Computed values

Task: estimate the r²SCAN result for LaTeF [P-6m2].
Answer: largest longitudinal component of the piezoelectric stress tensor in any direction 0.28 C m⁻², max. longitudinal piezo coefficient d 4.0 pC/N, largest shear piezoelectric strain coefficient 8.0 pC/N, absolute value of the hydrostatic piezoelectric charge coefficient 0.0 pC/N, maximum longitudinal piezoelectric voltage coefficient 27.6 mV m/N and largest squared electromechanical coupling coefficient for thickness vibration 0.4 %